With r²SCAN, we obtain for orthorhombic Sc6PtCu2 (#71) a V/N of 19.7 A^3/atom.

Calculations on Ni2PdZn3 (P4/mmm) with r²SCAN yield a CIELAB lightness L* of 79, an a* of 1, a color parameter b* of 10 and a chroma in the CIE L*a*b* colour space of 10.

With r²SCAN, we obtain for trigonal zinc hexafluorostannate (#163) a bandgap pressure coefficient α_P of 4.4 meV/GPa, a calculated change in band gap per unit volumetric strain of -0.16 eV, a calculated direct band gap deformation potential ∂E_g,dir/∂ln V of -0.16 eV and a bulk modulus B of 36.1 GPa.

With r²SCAN, we obtain for tetragonal CaLaCu2O5 (#123) a lanthanum 5d occupation number per atom of 1.1, a band center ε_5d − E_F of occupied La states of -3.34 eV, a lanthanum 4f occupation number per atom of 0.2, a band center ε_4f − E_F of occupied La states of -2.41 eV, a copper 3d occupation number per atom of 9.1 and a band center ε_3d − E_F of occupied Cu states of -3.29 eV.

Calculations on orthorhombic ErNiGa2 (#63) with r²SCAN yield an unscreened free-carrier plasma energy ħω_p of 4.08 eV, a lowest bare plasma energy over all polarisations of 3.31 eV, a position of the lowest plasmon resonance of 14.66 eV, a Q_LSP (−ε′/ε″) at 633 nm of 0.16, an α_s (opaque sample) of 44 % and a luminous transmittance of a 10 nm thick film of 25 %.

With r2SCAN+rVV10, we obtain for rhombohedral Sr2NiGe (#160) an orbital-resolved DOS at E_F for Sr 4d (eV⁻¹ per Sr atom) of 0.55, an orbital-resolved DOS at E_F for Ni 3d (eV⁻¹ per Ni atom) of 0.80, an orbital-resolved DOS at E_F for Ge 4s (eV⁻¹ per Ge atom) of 0.026 and an orbital-resolved DOS at E_F for Ge 4p (eV⁻¹ per Ge atom) of 0.92.

Calculations on SrLa2Pt (R3m) with r²SCAN yield an imaginary part of the dielectric constant due to interband transitions at 0.5 eV of 68, an imaginary part of the dielectric constant due to interband transitions at 0.75 eV of 40, an imaginary part of the dielectric constant due to interband transitions at 1 eV of 30, an imaginary part of the dielectric constant due to interband transitions at 1.25 eV of 24, an imaginary part of the dielectric constant due to interband transitions at 1.5 eV of 17 and an imaginary part of the dielectric constant due to interband transitions at 2 eV of 11.

With r²SCAN, we obtain for orthorhombic CaYAgSe3 (#63) a V/N of 24.6 A^3/atom.